First-principles data

CrGeRuO6 [#102] | r²SCAN+U | mean atomic volume: 10.0 A^3/atom